CrNi6Au (P4/mmm); r2SCAN + spin-orbit coupling; magnetic anisotropy energy density -0.028 MJ/m³; magnetocrystalline anisotropy energy -0.0082 meV per magnetic atom
FePt12In3 (P4/mmm); r2SCAN + spin-orbit coupling; magnetic anisotropy energy density -1.07 MJ/m³; magnetocrystalline anisotropy energy -1.7 meV per magnetic atom
Ti6VIn (R-3m); r2SCAN + spin-orbit coupling; magnetic anisotropy energy density -0.029 MJ/m³; magnetocrystalline anisotropy energy -0.0087 meV per magnetic atom
CoPd2 (I4/mmm); r2SCAN + spin-orbit coupling; magnetic anisotropy energy density 2.15 MJ/m³; magnetocrystalline anisotropy energy 0.56 meV per magnetic atom; magnetocrystalline anisotropy field μ₀H_A 7.0 T; dimensionless magnetic hardness (κ) 2.12; BH_max limit 120 kJ/m³